crystal, symmetry, case, theory, result
Ge3S4Te2, P-3m1, keeping the Hf3S4Te2 lattice, rVV10, wavenumber of the lowest-lying optical phonon at the Brillouin zone centre (negative if imaginary) -30.66 cm⁻¹
BiIrTi, F-43m, at 2 gigapascals, vdW-DF-cx, wavenumber of the lowest-lying optical phonon at the Brillouin zone centre (negative if imaginary) 168.5 cm⁻¹
Zn4BeMgTe6, P3m1, -, DFT-r2SCAN, wavenumber of the lowest-lying optical phonon at the Brillouin zone centre (negative if imaginary) 25.49 cm⁻¹; Tr(κL)/3 at 300 K 10.69 W/(m·K); in-plane (⊥ c) lattice thermal conductivity at 300 K 12.08 W/(m·K); Tr(κL)/3 at 300 K with zero isotopic mass variance 11.05 W/(m·K)
Zn3BeS4, P-43m, "ε = +1.6% along [001], all other strain components zero", DFT-PBEsol, wavenumber of the lowest-lying optical phonon at the Brillouin zone centre (negative if imaginary) 94.73 cm⁻¹; one-third of the trace of the high-frequency dielectric tensor 5.904; static refractive index n(0) averaged over directions 2.430; signed birefringence (nε − nω) 0.013
AlSiTe, R-3m, -, r2SCAN+rVV10, wavenumber of the lowest-lying optical phonon at the Brillouin zone centre (negative if imaginary) 45.44 cm⁻¹; Tr(κL)/3 at 300 K 21.18 W/(m·K); in-plane (⊥ c) lattice thermal conductivity at 300 K 30.75 W/(m·K); Tr(κL)/3 at 300 K with zero isotopic mass variance 23.58 W/(m·K)
Mg2SrH6, P-31m, "under biaxial strain of -2.25% in the (11-20) plane, other dimensions fixed", DFT-r2SCAN, wavenumber of the lowest-lying optical phonon at the Brillouin zone centre (negative if imaginary) 66.76 cm⁻¹
LuMgNO, P4/mmm, -, DFT-PBEsol, wavenumber of the lowest-lying optical phonon at the Brillouin zone centre (negative if imaginary) 147.5 cm⁻¹
In2Te, Cmcm, -, DFT-HSE06, wavenumber of the lowest-lying optical phonon at the Brillouin zone centre (negative if imaginary) 16.92 cm⁻¹
Pd2LaSr, P4/mmm, -, DFT-PBEsol, wavenumber of the lowest-lying optical phonon at the Brillouin zone centre (negative if imaginary) 57.26 cm⁻¹; phonon contribution to the basal-plane electrical resistivity at 300 K 17.15 μΩ-cm; 300 K lattice-scattering resistivity along c 21.51 μΩ-cm; electron-phonon coupling constant λ 0.268; electron mean free path at 300 K 9.951 nm
Ca3ZnO4, Cmmm, -, DFT-r2SCAN, wavenumber of the lowest-lying optical phonon at the Brillouin zone centre (negative if imaginary) -25.85 cm⁻¹; one-third of the trace of the high-frequency dielectric tensor 3.869; static refractive index n(0) averaged over directions 1.967
Al6CuPt, P4/mmm, -, DFT-PBEsol, wavenumber of the lowest-lying optical phonon at the Brillouin zone centre (negative if imaginary) 65.67 cm⁻¹
MnV2, I4/mmm, -, DFT-r2SCAN, wavenumber of the lowest-lying optical phonon at the Brillouin zone centre (negative if imaginary) 233.9 cm⁻¹